First-principles data

At the PBEsol ΔSCF on r²SCAN+rVV10 geometries level, a surface N atom (bonded to 3 Si; 0.4 Å below the adsorbate-free surface's top heavy atom) beside reacted CHF3 (split into CHF (on N) and 2 × F (on Si)) on clean β-Si3N4(0001) surface (areal coverage of 0.67 per square nanometer) (remark: its lab check passed, but had no case like this; the surface is metastable, as it has a lower form; other products may be lower) shows a core-level N 1s binding energy (from the vacuum level of the adsorbate-free surface, calibrated to one measured line) of 403.48 eV and a core-level N 1s binding-energy shift (relative to the substrate's own line) of 0.67 eV.